DFT results

formula & space group & method & Er d DOS at E$_F$ [per eV per Er atom] \\
\hline
Er$_4$InSb$_5$ & R-3m & r²SCAN & 0.28 \\
Er2Au2In & P4/mbm & r²SCAN & 0.81 \\